Simulation summary

## KLiSiAs2 [I-4m2]
r²SCAN with independent particles and r²SCAN's gap results
high-frequency dielectric constant ε_∞ in the independent-particle approximation: 9.80
difference in optical absorption threshold between polarizations: 0.37 eV

## NaMgN [P4/nmm]
r²SCAN with independent particles and rev-vdW-DF2's gap results
high-frequency dielectric constant ε_∞ in the independent-particle approximation: 5.65
difference in optical absorption threshold between polarizations: 0.87 eV

## rhombohedral GeSe [R3m]
r²SCAN+rVV10 with independent particles and r²SCAN+rVV10's gap results
high-frequency dielectric constant ε_∞ in the independent-particle approximation: 25.78
difference in optical absorption threshold between polarizations: 0.10 eV

## CsBiHgSe3 [Cmcm], gap: own, wavelength: 2000, thickness: 500
r²SCAN+rVV10 with independent particles and r²SCAN+rVV10's gap results
high-frequency dielectric constant ε_∞ in the independent-particle approximation: 9.44

## Cu2ZnI2Cl4 [P2]
r²SCAN+rVV10 with independent particles and HSE06's gap results
high-frequency dielectric constant ε_∞ in the independent-particle approximation: 19.61
difference in optical absorption threshold between polarizations: 2.46 eV
theoretical maximum solar cell efficiency for a film 500 nm thick: 16.7 %

## cesium trifluoride [Cmcm]
r²SCAN with independent particles and HSE06's gap results
high-frequency dielectric constant ε_∞ in the independent-particle approximation: 3.12
difference in optical absorption threshold between polarizations: 0.33 eV
abs. coeff. (589 nm): 0.00 per μm

## LaMgSnH [P-6m2]
r²SCAN with independent particles and G0W0's gap results
high-frequency dielectric constant ε_∞ in the independent-particle approximation: 17.90

## SrSeBr [P2_1/c]
an independent-particle absorption spectrum (r²SCAN, shifted to HSE06's gap) results
high-frequency dielectric constant ε_∞ in the independent-particle approximation: 6.53
IPA birefringence Δn(0) in the static limit: 0.828
static refractive index in the independent-particle approximation: 2.56
calculated energy of the absorption threshold above the fundamental gap: 0.49 eV

## Ba2Zn2As2O [C2/m]
r²SCAN with independent particles and r²SCAN's gap results
high-frequency dielectric constant ε_∞ in the independent-particle approximation: 8.83
difference in optical absorption threshold between polarizations: 0.59 eV

## K2TiP2 [Ibam]
an independent-particle absorption spectrum (r²SCAN+rVV10, shifted to HSE06's gap) results
high-frequency dielectric constant ε_∞ in the independent-particle approximation: 7.26
IPA birefringence Δn(0) in the static limit: 1.084
static refractive index in the independent-particle approximation: 2.70
difference in optical absorption threshold between polarizations: 0.77 eV
calculated energy of the absorption threshold above the fundamental gap: 0.14 eV

## AgHfF5 [I-4], gap: HSE06, wavelength: 589, thickness: 500
PBEsol with independent particles and HSE06's gap results
high-frequency dielectric constant ε_∞ in the independent-particle approximation: 2.19

## Ga4SeS3 [P3m1]
r²SCAN+rVV10 with independent particles and HSE06's gap results
high-frequency dielectric constant ε_∞ in the independent-particle approximation: 6.41
difference in optical absorption threshold between polarizations: 1.12 eV
theoretical maximum solar cell efficiency for a film 500 nm thick: 7.9 %

## tungsten thiotetrabromide [I4], gap: HSE06, wavelength: 589, thickness: 500
r²SCAN+D4 with independent particles and HSE06's gap results
high-frequency dielectric constant ε_∞ in the independent-particle approximation: 5.34

## LuGaSeS [R3m]
an independent-particle absorption spectrum (r²SCAN, shifted to HSE06's gap) results
high-frequency dielectric constant ε_∞ in the independent-particle approximation: 7.94
IPA birefringence Δn(0) in the static limit: 0.099
static refractive index in the independent-particle approximation: 2.82
difference in optical absorption threshold between polarizations: 0.25 eV
calculated energy of the absorption threshold above the fundamental gap: 1.42 eV

## K2TeI2Cl4 [I4/m]
an independent-particle absorption spectrum (r²SCAN, shifted to HSE06's gap) results
high-frequency dielectric constant ε_∞ in the independent-particle approximation: 4.49
difference in optical absorption threshold between polarizations: 0.01 eV
calculated energy of the absorption threshold above the fundamental gap: 0.26 eV

## NaCuCO3 [P21/m]
r²SCAN+rVV10 with independent particles and HSE06's gap results
high-frequency dielectric constant ε_∞ in the independent-particle approximation: 3.45
Abbe number V_d: 15.6
difference in optical absorption threshold between polarizations: 1.23 eV
theoretical maximum solar cell efficiency for a film 500 nm thick: 0.8 %
abs. coeff. (589 nm): 0.00 per μm

## Li2BaS2 [I4/mmm]
r²SCAN+rVV10 with independent particles and HSE06's gap results
high-frequency dielectric constant ε_∞ in the independent-particle approximation: 4.61
Abbe number V_d: 18.0
difference in optical absorption threshold between polarizations: 0.54 eV
theoretical maximum solar cell efficiency for a film 500 nm thick: 2.3 %
abs. coeff. (589 nm): 0.00 per μm

## Rb6(TeO3)TeF2 [R3m]
r²SCAN with independent particles and HSE06's gap results
high-frequency dielectric constant ε_∞ in the independent-particle approximation: 3.19
Abbe number V_d: 9.1
difference in optical absorption threshold between polarizations: 0.00 eV
theoretical maximum solar cell efficiency for a film 500 nm thick: 2.7 %
abs. coeff. (589 nm): 0.00 per μm

## Li2Sn2Te3 [R-3m]
r²SCAN+rVV10 with independent particles and HSE06's gap results
high-frequency dielectric constant ε_∞ in the independent-particle approximation: 15.98
difference in optical absorption threshold between polarizations: 0.09 eV
theoretical maximum solar cell efficiency for a film 30 nm thick: 14.3 %
abs. coeff. (589 nm): 34.30 per μm

## B4P4N4Se3 [C2/m]
r²SCAN with independent particles and HSE06's gap results
high-frequency dielectric constant ε_∞ in the independent-particle approximation: 4.40
Abbe number V_d: 15.3
difference in optical absorption threshold between polarizations: 0.35 eV
theoretical maximum solar cell efficiency for a film 500 nm thick: 3.0 %
abs. coeff. (589 nm): 0.00 per μm

## Ba3Si2O4Te3 [R3m]
r²SCAN with independent particles and G0W0's gap results
high-frequency dielectric constant ε_∞ in the independent-particle approximation: 4.28
Abbe number V_d: 21.9
difference in optical absorption threshold between polarizations: 0.18 eV
abs. coeff. (285 nm): 0.86 per μm

## KAgBeF4 [I-4]
an independent-particle absorption spectrum (r²SCAN+rVV10, shifted to HSE06's gap) results
high-frequency dielectric constant ε_∞ in the independent-particle approximation: 2.15
Abbe number V_d: 78.6
difference in optical absorption threshold between polarizations: 0.41 eV
calculated energy of the absorption threshold above the fundamental gap: 0.99 eV

## chalcopyrite ZnGeAs2 [I-42d]
r²SCAN with independent particles and r²SCAN's gap results
high-frequency dielectric constant ε_∞ in the independent-particle approximation: 13.90
difference in optical absorption threshold between polarizations: 0.10 eV

## LuWSe2Br3 [C2]
r²SCAN+rVV10 with independent particles and HSE06's gap results
high-frequency dielectric constant ε_∞ in the independent-particle approximation: 6.32
difference in optical absorption threshold between polarizations: 1.45 eV
theoretical maximum solar cell efficiency for a film 500 nm thick: 25.7 %
abs. coeff. (589 nm): 6.09 per μm